Computed values

formula	symmetry	method	remark	energy of mixing from Ag2Ga2SSe3 and Ag2Sc2SSe3 in the C2 structure [meV/atom]
Ag2ScGaSSe3	P1	LDA	doubtful: it includes the strain energy of another functional's geometry	7.566